DFT (LDA) predicts that Hf-substituted perovskite SrTiO$_3$ (1 Hf on Ti sites per 4 formula units) ((001) film clamped to the lattice of SrVO3, space group P4, pseudocubic axes a ≤ b) (remark: the same calculation in PBEsol on the r2SCAN+rVV10 structure missed its lab check; for one orientation of the dopants) has a clamped-ion permittivity ε$_∞$,a of 5.72, a high-frequency dielectric constant along b of 5.72 and an optical-frequency dielectric constant for E ∥ c of 5.37.
PBEsol on r2SCAN+rVV10 geometries gives rutile TiO2 with 1 In for Ti and 1 Cl for O in 8 formula units (lowest arrangement found, stress-free, space group Cm, the ideal rutile cell's axes a ≤ b) (remark: this method missed its lab check) a clamped-ion permittivity ε$_∞$,a of 6.32, a high-frequency dielectric constant along b of 6.30 and an optical-frequency dielectric constant for E ∥ c of 7.20.
PBEsol on r2SCAN+rVV10 geometries predicts that TiO$_2$ (rutile) ((001) film at +0.5% biaxial strain, space group I212121, the ideal rutile cell's axes a ≤ b) (remark: this method missed its lab check; its symmetry isn't settled) has a clamped-ion permittivity ε$_∞$,a of 7.32, a high-frequency dielectric constant along b of 7.32 and an optical-frequency dielectric constant for E ∥ c of 8.87.
PBEsol on r2SCAN+rVV10 geometries predicts that perovskite SrTiO$_3$ with 2 substitutional Ta_Ti and 1 V_Sr in 4 formula units (lowest arrangement found, stress-free, space group C2, pseudocubic axes a ≤ b ≤ c) (remark: this method missed its lab check; its symmetry isn't settled) has a clamped-ion permittivity ε$_∞$,a of 5.82, a high-frequency dielectric constant along b of 5.80 and an optical-frequency dielectric constant for E ∥ c of 5.82.
PBEsol on r2SCAN+rVV10 geometries predicts that perovskite-phase SrTiO$_3$ with 1 bismuth and 1 sodium co-substituted for strontium in every 4 formula units (lowest arrangement found, stress-free, space group Pm, pseudocubic axes a ≤ b ≤ c) (remark: this method missed its lab check) has a clamped-ion permittivity ε$_∞$,a of 6.09, a high-frequency dielectric constant along b of 6.11 and an optical-frequency dielectric constant for E ∥ c of 5.75.
PBEsol on r2SCAN+rVV10 geometries gives perovskite CaTiO3 with 2 Hf for Ti in 8 formula units (one quasi-random cell, stress-free, space group P21, pseudocubic axes a ≤ b ≤ c) (remark: this method missed its lab check) a clamped-ion permittivity ε$_∞$,a of 5.69, a high-frequency dielectric constant along b of 5.64 and an optical-frequency dielectric constant for E ∥ c of 5.53.
PBEsol on r2SCAN+rVV10 geometries predicts that Ruddlesden-Popper Ba3Zr2O7 ((001) film at +2% biaxial strain, space group Cmcm, the ideal Ruddlesden-Popper cell's axes a ≤ b) (remark: this method missed its lab check) has a clamped-ion permittivity ε$_∞$,a of 4.63, a high-frequency dielectric constant along b of 4.63 and an optical-frequency dielectric constant for E ∥ c of 4.74.
PBEsol on r2SCAN+rVV10 geometries gives a (001) superlattice of rock-salt MgO and CaO (2 and 2 cation planes in turn, stress-free, space group P4/nmm, pseudocubic axes a ≤ b) (remark: this method missed its lab check) a clamped-ion permittivity ε$_∞$,a of 3.69, a high-frequency dielectric constant along b of 3.69 and an optical-frequency dielectric constant for E ∥ c of 3.57.
PBEsol on r2SCAN+rVV10 geometries gives perovskite BaSnO3 ((001) film at -2% biaxial strain, space group I4/mcm, pseudocubic axes a ≤ b) (remark: this method missed its lab check) a clamped-ion permittivity ε$_∞$,a of 4.77, a high-frequency dielectric constant along b of 4.77 and an optical-frequency dielectric constant for E ∥ c of 4.84.
DFT (LDA) gives a (100) superlattice of rutile TiO2 and GeO2 (2 and 2 cation planes in turn, stress-free, space group Pmn21, the ideal rutile cell's axes) (remark: the same calculation in PBEsol on the r2SCAN+rVV10 structure missed its lab check) a clamped-ion permittivity ε$_∞$,a of 5.43, a high-frequency dielectric constant along b of 5.53 and an optical-frequency dielectric constant for E ∥ c of 6.76.
DFT (LDA) predicts that a rutile TiO$_2$ supercell (8 formula units) with 1 Gd and 1 Ta substituting for Ti atoms (lowest arrangement found, stress-free, space group P1, the ideal rutile cell's axes a ≤ b) (remark: the same calculation in PBEsol on the r2SCAN+rVV10 structure missed its lab check) has a clamped-ion permittivity ε$_∞$,a of 6.33, a high-frequency dielectric constant along b of 6.30 and an optical-frequency dielectric constant for E ∥ c of 7.33.
DFT-PBEsol predicts that PbSnO$_3$ crystallized in a perovskite lattice (stress-free, space group R3c, pseudocubic axes a ≤ b ≤ c) (remark: the same calculation in PBEsol on the r2SCAN+rVV10 structure missed its lab check) has a clamped-ion permittivity ε$_∞$,a of 6.17, a high-frequency dielectric constant along b of 6.18 and an optical-frequency dielectric constant for E ∥ c of 6.18.
DFT (LDA) gives anatase TiO$_2$ co-doped with 1 Dy and 1 Ta on Ti sites per 8 formula units (lowest arrangement found, stress-free, space group Cm, the ideal anatase cell's axes a ≤ b) (remark: the same calculation in PBEsol on the r2SCAN+rVV10 structure missed its lab check) a clamped-ion permittivity ε$_∞$,a of 6.23, a high-frequency dielectric constant along b of 6.09 and an optical-frequency dielectric constant for E ∥ c of 5.50.
DFT-PBEsol gives a rutile TiO$_2$ supercell (8 formula units) with 2 Al and 2 Sb substituting for Ti atoms (lowest arrangement found, stress-free, space group Cmmm, the ideal rutile cell's axes a ≤ b) (remark: the same calculation in PBEsol on the r2SCAN+rVV10 structure missed its lab check) a clamped-ion permittivity ε$_∞$,a of 5.16, a high-frequency dielectric constant along b of 5.16 and an optical-frequency dielectric constant for E ∥ c of 6.35.
DFT-PBEsol predicts that Ruddlesden-Popper Sr3Zr2O7 ((001) film at 0% biaxial strain, space group Cmc21, the ideal Ruddlesden-Popper cell's axes a ≤ b) (remark: the same calculation in PBEsol on the r2SCAN+rVV10 structure missed its lab check) has a clamped-ion permittivity ε$_∞$,a of 4.38, a high-frequency dielectric constant along b of 4.38 and an optical-frequency dielectric constant for E ∥ c of 4.32.
PBEsol on r2SCAN+rVV10 geometries gives Be-doped, O-deficient anatase TiO$_2$ (1 Be_Ti + 1 V_O in 16 f.u.) (lowest arrangement found, stress-free, space group P1, the ideal anatase cell's axes a ≤ b) (remark: this method missed its lab check) a clamped-ion permittivity ε$_∞$,a of 6.36, a high-frequency dielectric constant along b of 6.24 and an optical-frequency dielectric constant for E ∥ c of 5.81.
DFT-PBEsol predicts that LaAlO$_3$ crystallized in a perovskite lattice ((001) film at -2% biaxial strain, space group I4/mcm, pseudocubic axes a ≤ b) (remark: the same calculation in PBEsol on the r2SCAN+rVV10 structure missed its lab check) has a clamped-ion permittivity ε$_∞$,a of 4.71, a high-frequency dielectric constant along b of 4.71 and an optical-frequency dielectric constant for E ∥ c of 4.92.
PBEsol on r2SCAN+rVV10 geometries predicts that TiO$_2$:Sc,H (rutile, 1 Sc_Ti + 1 H_i in 16 f.u.) (lowest arrangement found, stress-free, space group P1, the ideal rutile cell's axes a ≤ b) (remark: this method missed its lab check; the rutile cell can't hold a distortion that may lower it) has a clamped-ion permittivity ε$_∞$,a of 6.91, a high-frequency dielectric constant along b of 6.96 and an optical-frequency dielectric constant for E ∥ c of 8.21.
PBEsol on r2SCAN+rVV10 geometries predicts that TiO$_2$ (rutile) ((101) film strained 50% of the way to the lattice of RuO2, space group P21/c, the ideal rutile cell's axes) (remark: this method missed its lab check) has a clamped-ion permittivity ε$_∞$,a of 7.51, a high-frequency dielectric constant along b of 7.39 and an optical-frequency dielectric constant for E ∥ c of 8.81.
PBEsol on r2SCAN+rVV10 geometries gives anatase TiO$_2$ co-doped with 1 Sc and 1 V on Ti sites per 16 formula units (lowest arrangement found, stress-free, space group P1, the ideal anatase cell's axes a ≤ b) (remark: this method missed its lab check) a clamped-ion permittivity ε$_∞$,a of 6.74, a high-frequency dielectric constant along b of 6.58 and an optical-frequency dielectric constant for E ∥ c of 6.23.
PBEsol on r2SCAN+rVV10 geometries gives SrHfO$_3$ (perovskite, 8 f.u. cell, 1 Ta in place of Hf, 1 N in place of O) (lowest arrangement found, stress-free, space group P1, pseudocubic axes a ≤ b ≤ c) (remark: this method missed its lab check) a clamped-ion permittivity ε$_∞$,a of 4.56, a high-frequency dielectric constant along b of 4.59 and an optical-frequency dielectric constant for E ∥ c of 4.77.
DFT (LDA) gives In-doped, O-deficient anatase TiO$_2$ (2 In_Ti + 1 V_O in 24 f.u.) (lowest arrangement found, stress-free, space group Pmm2, the ideal anatase cell's axes a ≤ b) (remark: the same calculation in PBEsol on the r2SCAN+rVV10 structure missed its lab check) a clamped-ion permittivity ε$_∞$,a of 6.55, a high-frequency dielectric constant along b of 6.23 and an optical-frequency dielectric constant for E ∥ c of 5.96.
DFT-PBEsol predicts that rock-salt MgO with 4 Be for Mg in 16 formula units (one quasi-random cell, (111) film clamped to the lattice of TiN, space group P1, pseudocubic axes a ≤ b ≤ c) (remark: the same calculation in PBEsol on the r2SCAN+rVV10 structure missed its lab check; for one orientation of the dopants) has a clamped-ion permittivity ε$_∞$,a of 3.19, a high-frequency dielectric constant along b of 3.20 and an optical-frequency dielectric constant for E ∥ c of 3.19.
DFT (LDA) predicts that the Ruddlesden-Popper form of Ca$_2$TiO$_4$ ((001) film at +2% biaxial strain, space group P42/ncm, the ideal Ruddlesden-Popper cell's axes a ≤ b) (remark: the same calculation in PBEsol on the r2SCAN+rVV10 structure missed its lab check) has a clamped-ion permittivity ε$_∞$,a of 5.15, a high-frequency dielectric constant along b of 5.15 and an optical-frequency dielectric constant for E ∥ c of 4.83.
DFT-PBEsol gives rutile-phase TiO$_2$ containing 1 Sr in place of Ti and 1 vacant O site per 16 formula units (lowest arrangement found, stress-free, space group Cm, the ideal rutile cell's axes a ≤ b) (remark: the same calculation in PBEsol on the r2SCAN+rVV10 structure missed its lab check; the rutile cell is partly reconstructed; the rutile cell can't hold a distortion that may lower it) a clamped-ion permittivity ε$_∞$,a of 6.39, a high-frequency dielectric constant along b of 6.39 and an optical-frequency dielectric constant for E ∥ c of 7.62.
DFT-PBEsol predicts that Ge-doped rutile TiO$_2$ (1 Ge replacing Ti in 8 formula units) ((001) film at 0% biaxial strain, space group C2/m, the ideal rutile cell's axes a ≤ b) (remark: the same calculation in PBEsol on the r2SCAN+rVV10 structure missed its lab check) has a clamped-ion permittivity ε$_∞$,a of 6.76, a high-frequency dielectric constant along b of 6.76 and an optical-frequency dielectric constant for E ∥ c of 8.14.
DFT (LDA) predicts that perovskite-phase SrHfO$_3$ with 1 aluminum and 1 tantalum co-substituted for hafnium in every 8 formula units (lowest arrangement found, stress-free, space group P-1, pseudocubic axes a ≤ b ≤ c) (remark: the same calculation in PBEsol on the r2SCAN+rVV10 structure missed its lab check) has a clamped-ion permittivity ε$_∞$,a of 4.48, a high-frequency dielectric constant along b of 4.48 and an optical-frequency dielectric constant for E ∥ c of 4.49.
r2SCAN+rVV10 gives perovskite SrTiO3 ((111) film clamped to the lattice of SrVO3, space group P-1, pseudocubic axes a ≤ b ≤ c) (remark: not checked against measurements; from finite fields, so perhaps 2-3% low) a clamped-ion permittivity ε$_∞$,a of 5.59, a high-frequency dielectric constant along b of 5.59 and an optical-frequency dielectric constant for E ∥ c of 5.58.
DFT-PBEsol predicts that perovskite-phase SrTiO$_3$ with 1 scandium and 1 tantalum co-substituted for titanium in every 4 formula units (lowest arrangement found, stress-free, space group P1, pseudocubic axes a ≤ b ≤ c) (remark: the same calculation in PBEsol on the r2SCAN+rVV10 structure missed its lab check) has a clamped-ion permittivity ε$_∞$,a of 5.29, a high-frequency dielectric constant along b of 5.30 and an optical-frequency dielectric constant for E ∥ c of 5.39.
DFT-PBEsol gives TiO$_2$ (rutile) ((110) film strained 50% of the way to the lattice of IrO2, space group Cmm2, the ideal rutile cell's axes a ≤ b) (remark: the same calculation in PBEsol on the r2SCAN+rVV10 structure missed its lab check) a clamped-ion permittivity ε$_∞$,a of 7.34, a high-frequency dielectric constant along b of 7.34 and an optical-frequency dielectric constant for E ∥ c of 7.98.
DFT-PBEsol gives CaTiO$_3$ (perovskite, 8 f.u.) with H interstitial (×2) and Ca vacancy (×1) defects (lowest arrangement found, stress-free, space group P1, pseudocubic axes a ≤ b ≤ c) (remark: the same calculation in PBEsol on the r2SCAN+rVV10 structure missed its lab check) a clamped-ion permittivity ε$_∞$,a of 5.85, a high-frequency dielectric constant along b of 6.00 and an optical-frequency dielectric constant for E ∥ c of 5.65.
DFT-PBEsol predicts that rutile-phase TiO$_2$ containing 2 Al in place of Ti and 1 vacant O site per 16 formula units (lowest arrangement found, (001) film at +1% biaxial strain, space group Cm, the ideal rutile cell's axes a ≤ b) (remark: the same calculation in PBEsol on the r2SCAN+rVV10 structure missed its lab check; the rutile cell can't hold a distortion that may lower it) has a clamped-ion permittivity ε$_∞$,a of 6.05, a high-frequency dielectric constant along b of 6.05 and an optical-frequency dielectric constant for E ∥ c of 7.47.